First-principles data

Calculations on Mo₅Ag intermetallic [P2/m] (under uniaxial strain of +1% in the [001] direction) with DFT-PBE yield a longest Ag bond length in the first coordination shell of 3.367 angstrom and an average strain perpendicular to the loading direction of -0.354 %.

With DFT-PBE, we obtain for β-Ag₈SnSe₆ a longest Ag bond length in the first coordination shell of 3.487 angstrom.

Calculations on Ag2HfMoF12 [Cmmm] (+2% uniaxial strain along [010]) with rev-vdW-DF2 yield a longest Ag bond length in the first coordination shell of 2.490 angstrom and an average strain perpendicular to the loading direction of -0.105 %.

Calculations on Ag₃Cu₃In₂ intermetallic [Pmm2] (under uniaxial strain of -2% in the [100] direction) with DFT-PBEsol yield a longest Ag bond length in the first coordination shell of 3.320 angstrom and an average strain perpendicular to the loading direction of 0.822 %.

Calculations on silver vanadium oxide (Ag₃VO₄) [C2/c] ((001) biaxial strain, ε = -2.25%) with DFT (r2SCAN) (remark: doubtful: two programs disagree under PBEsol) yield a longest Ag bond length in the first coordination shell of 2.435 angstrom.

Calculations on Ni₃Ag₂CuSn₂ intermetallic [Pmm2] ((001) biaxial strain, ε = +3%) with DFT (r2SCAN) yield a longest Ag bond length in the first coordination shell of 3.061 angstrom and a strain perpendicular to the (001) plane of -5.288 %.

Calculations on Au₄AgIn₂Sn intermetallic [Pmm2] (under uniaxial strain of -1.5% in the [100] direction) with DFT (r2SCAN) yield a longest Ag bond length in the first coordination shell of 3.028 angstrom and an average strain perpendicular to the loading direction of 0.501 %.

Calculations on AgInCuSn intermetallic [Pm] (under uniaxial strain of -2% in the [001] direction) with DFT-PBEsol yield a longest Ag bond length in the first coordination shell of 3.298 angstrom and an average strain perpendicular to the loading direction of 0.744 %.

Calculations on Ag₆ZnSn intermetallic [Pmm2] ((100) biaxial strain, ε = +2.4%) with DFT-PBEsol yield a longest Ag bond length in the first coordination shell of 3.121 angstrom and a strain perpendicular to the (100) plane of -2.256 %.

With DFT-PBEsol, we obtain for Ni3Ag3Sn2 [Pm] (+1% biaxial strain in the (001) plane) a longest Ag bond length in the first coordination shell of 3.243 angstrom and a strain perpendicular to the (001) plane of -0.964 %.

With DFT-PBEsol, we obtain for W₃Ag₂ intermetallic [Fmmm] ((100) biaxial strain, ε = +1.2%) a longest Ag bond length in the first coordination shell of 3.278 angstrom and a strain perpendicular to the (100) plane of -1.232 %.

With DFT-PBEsol, we obtain for calcium silver oxide (CaAgO₂) [Cmme] (under uniaxial strain of +1.2% in the [001] direction) a longest Ag bond length in the first coordination shell of 2.257 angstrom and an average strain perpendicular to the loading direction of -0.308 %.

Calculations on Ag₂NiSn intermetallic [Pmn2₁] ((010) biaxial strain, ε = -1.6%) with DFT-PBEsol yield a longest Ag bond length in the first coordination shell of 2.977 angstrom and a strain perpendicular to the (010) plane of 2.524 %.

With DFT (r2SCAN), we obtain for NbRhCoAg intermetallic [Pmmm] ((001) biaxial strain, ε = +2%) a longest Ag bond length in the first coordination shell of 2.852 angstrom and a strain perpendicular to the (001) plane of -2.056 %.

With DFT (r2SCAN), we obtain for AgAl intermetallic [Cmmm] (external pressure of 5 GPa) a longest Ag bond length in the first coordination shell of 2.858 angstrom and a ΔV/V0 of -4.540 %.

With DFT-PBEsol, we obtain for Ni₂AuAg intermetallic [Pmm2] (under uniaxial strain of -1% in the [100] direction) a longest Ag bond length in the first coordination shell of 2.724 angstrom and an average strain perpendicular to the loading direction of 0.346 %.

Calculations on CaAg [Cmcm] (+1% biaxial strain in the (001) plane) with DFT (r2SCAN) yield a longest Ag bond length in the first coordination shell of 3.258 angstrom and a strain perpendicular to the (001) plane of -0.854 %.

With DFT (r2SCAN), we obtain for Ag₄Cu₃Al intermetallic [Pmm2] ((100) biaxial strain, ε = +2%) a longest Ag bond length in the first coordination shell of 2.892 angstrom and a strain perpendicular to the (100) plane of -1.963 %.

With DFT-PBEsol, we obtain for AgCrSeTe [R3m] (external pressure of 8 GPa) (remark: doubtful) a longest Ag bond length in the first coordination shell of 2.730 angstrom.

With DFT-PBE, we obtain for PdAg3Au2Sn2 [Pm] (-0.5% biaxial strain in the (010) plane) a longest Ag bond length in the first coordination shell of 3.059 angstrom and a strain perpendicular to the (010) plane of 0.659 %.

Calculations on Au₇Ag intermetallic [Pmmm] (under uniaxial strain of +0.75% in the [001] direction) with DFT-PBEsol yield a longest Ag bond length in the first coordination shell of 2.885 angstrom.

With DFT-PBEsol, we obtain for silver niobium oxide (AgNbO₃) [Cmcm] (under uniaxial strain of -0.5% in the [001] direction) a longest Ag bond length in the first coordination shell of 2.919 angstrom and an average strain perpendicular to the loading direction of 0.131 %.

Calculations on β-Ag₂Se ((001) biaxial strain, ε = +0.75%) with DFT (r2SCAN) yield a longest Ag bond length in the first coordination shell of 3.449 angstrom and a strain perpendicular to the (001) plane of -1.279 %.

Calculations on Ag₂CuSn intermetallic [Pmm2] with DFT-PBE yield a longest Ag bond length in the first coordination shell of 3.036 angstrom.